At the DFT (PBEsol) level, the neutral Ge vacancy (V(Ge)) in Ti2Pt2GeSi in #160 (24 atoms/cell) shows a mean outward shift of the defect site's first shell of neighbours of 0.030 Å and a largest shift of a host atom of 0.061 Å.
At the PET-OMat-S (machine-learned potential) level, the (111) surface of Ir2P in Fm-3m (16.1 Å film) shows a surface energy of 1.92 J/m².
According to DFT (PBE), a neutral O vacancy (next to 2 Mg and 2 Zn) in MgZn3O4 in Pmm2 (32-atom cell, from the pure elements) has a defect formation energy of 4.66 eV.
At the RPBE level, K2PtS2(010) surface in #71 (13.7 Å thick) shows a calculated band gap of 0.68 eV.
At the DFT (PBE) level, P on the S site (P(S)) (site 2 of 3) in CdZn5S3Se3 in #156 (1 out of 9) (remark: doubtful: the moment doesn't fit the electron count, so bands are partly filled on this k-mesh) shows a net spin moment of the cell of 0.523 μB and a largest spin moment on one atom of 0.112 μB.
At the DFT (PBEsol) level, Nb on the Mo site (Nb(Mo)) in MoAg in #11 (1 out of 16) shows a substitution energy of -0.40 eV.
According to HSE06@PBE, YAl2InN4 in #47 has a calculated band gap of 2.08 eV.
According to DFT (PBE), ordered InP0.8As0.2 in #160 (remark: without LO-TO splitting) has a top optical phonon of 315 cm⁻¹.
At the DFT (PBE) level, SrAs2O6(11-20) surface in #162 (7.4 Å thick) shows an electron affinity of 4.87 eV.
According to DFT (PBE), the (001) surface of cuprostibite (dicopper antimonide) (12.3 Å thick) has a work function of 4.53 eV.
At the DFT (PBEsol) level, Cd4S2SeTe in R3m shows an energy of formation of -0.51 eV per atom.
At the PW91 level, MnFePdNi2Pt3 in #38 (remark: doubtful: it includes the strain energy of another functional's geometry) shows an energy of formation of -0.22 eV per atom.
According to PW91, the (110) surface of TiMoSi4 in F222 (8.2 Å film) (remark: doubtful: it includes the strain energy of another functional's geometry) has a surface energy of 2.31 J/m².
According to PW91, Li4NiPdAs4(100) surface in #12 (12.6 Å thick) has a calculated band gap of 0.00 eV.
According to WC, MnP-type palladium monosilicide(010) surface (6.9 Å thick) (remark: doubtful) has a density of states within about 0.2 eV of the Fermi level of 0.407 states/eV per atom.
According to HSE06@PBE, a sheet of HfSn2S6 in C2/m (2 layers) has a calculated smallest direct gap of 2.327 eV.